Calculated properties

Within optB88-vdW//rev-vdW-DF2, the reaction CCHCHCHC* → CHCHCHC* + C* on Al-terminated γ-TiAl(110) (remark: not checked against measurements) is found to have a reaction energy relative to isolated adsorbed species, without coadsorbate interactions of 0.15 eV.

the dissociation of adsorbed SiH3SiH into adsorbed SiH3 and SiH on the Si-terminated Mo3Si(110) surface was studied in rev-vdW-DF2 (remark: not checked against measurements; an adsorbate has partly split), where its reaction energy relative to isolated adsorbed species, without coadsorbate interactions equals -0.11 eV.

Within r2SCAN+rVV10, the reaction O-H* + Hf(MeCp)2Me(OMe) → O-Hf(MeCp)2(OMe)* + CH4 (Hf(MeCp)2Me(OMe) = methoxo(methyl)bis(methylcyclopentadienyl)hafnium) at a full inhibitor layer of bis(dimethylamino)dimethylsilane (bound by SiMe2(NMe2)2 + H* → SiC4H12N* + C2H7N; 1.7 per nm²) on a-HfO2 with a surface OH coverage of 6.7 per nm² (1.19 nm² surface unit cell) (remark: not checked against measurements; a surface atom is drawn up, over an unknown barrier; one patch of a glass that a learned potential made) is found to have a ΔE_rxn (separated reactants → adsorbed products) of -0.91 eV.

Within RPBE//r2SCAN+rVV10, the etch step Cl2(g) → Cl (near the surface, with no covalent bond to it) + Cl (on a further Si), with none of the surface's bonds parted (the first reaction of Cl2 near the Si-Ge back bond of (*Ge)SiCl3; once the site has reacted with 2 Cl2; Ge in place of two of the site's Si neighbours) on (2×1)-reconstructed Si(100) carrying one Cl on every dimer atom (surface unit cell of 1.18 nm²) (remark: not checked against measurements; includes the strain of a crowded layer; the product is barely a minimum) is found to have a reaction energy with the separated reactants as the zero of energy of 1.97 eV.

the surface reaction CH3C(CH2)OH_ads → CH3C(CH)OH_ads + H_ads on single-crystal Rh(211) was studied in r2SCAN+rVV10//rev-vdW-DF2 (remark: not checked against measurements; the slab's lower magnetic state isn't used), where its reaction energy relative to isolated adsorbed species, without coadsorbate interactions equals -0.04 eV.

The reaction [C4H9S]* + Ru(EtCp)2 → EtCp* + [C4H9S]Ru(EtCp) (Ru(EtCp)2 = bis(ethylcyclopentadienyl)ruthenium) at a full inhibitor layer of butanethiol (bound by BuSH + OH* → C4H9S* + H2O; 2.7 per nm²), less one molecule per cell, on a-TiO2 with a surface OH coverage of 4.1 per nm² (1.46 nm² surface unit cell) was studied in r2SCAN+rVV10 (remark: not checked against measurements; one patch of a glass that a learned potential made), where its E(separated products) − E(separated reactants) equals 1.50 eV.

The reaction O-H* + Hf(NMe2)4 → O-Hf(NMe2)3* + HNMe2 (Hf(NMe2)4 = tetrakis(dimethylamido)hafnium) at a full inhibitor layer of butyl(dimethylamino)dimethylsilane (bound by SiMe2(nBu)(NMe2) + H* → SiC6H15* + C2H7N; 2.1 per nm²) on a-SiO2 with a surface OH coverage of 4.1 per nm² (1.45 nm² surface unit cell) was studied in rev-vdW-DF2//r2SCAN+rVV10 (remark: not checked against measurements; one patch of a glass that a learned potential made; the slab has a lower form), where its ΔE_rxn (separated reactants → adsorbed products) equals -0.67 eV and its E(separated products) − E(separated reactants) equals -0.34 eV.

Within r2SCAN+rVV10//rev-vdW-DF2, the elementary step *SiH2N(C(CH3)(NCH(CH3)2))(CH(CH3)2) → *SiHN(C(CH3)(NCH(CH3)2))(CH(CH3)2) + *H on the Co/Si termination of CoSi(100) (remark: not checked against measurements; the slab's lower magnetic state isn't used) is found to have a reaction energy relative to isolated adsorbed species, without coadsorbate interactions of 0.07 eV.

the reaction CH3C(CH)CH2* → CH3CCH2* + CH* on N/Ti-terminated TiN(100) was studied in optB88-vdW//rev-vdW-DF2 (remark: not checked against measurements), where its reaction energy relative to isolated adsorbed species, without coadsorbate interactions equals 1.16 eV.

Within r2SCAN+rVV10//rev-vdW-DF2, the dissociation of adsorbed ScBr2 into adsorbed ScBr and Br on the Al/Sc-terminated Al3Sc(111) surface (remark: this method puts whole depositions too far uphill) is found to have a reaction energy relative to isolated adsorbed species, without coadsorbate interactions of 0.90 eV.

Within rev-vdW-DF2//r2SCAN+rVV10, the etch step *RuO3 + *Cl → RuO3Cl(g) (the Ru is an adatom, and takes Cl from the terrace) on Ru(0001) with 4.0 Cl per nm² on its terrace (1.01 nm² cell) (remark: not checked against measurements; the product is barely a minimum) is found to have a surface reaction energy before product desorption of 1.01 eV.

the dissociation of adsorbed CH3CHCH3 into adsorbed CH3CCH3 and H on Si/Ti-terminated C54 TiSi2(131) (a < b < c setting) was studied in rev-vdW-DF2 (remark: not checked against measurements), where its reaction energy relative to isolated adsorbed species, without coadsorbate interactions equals 0.20 eV.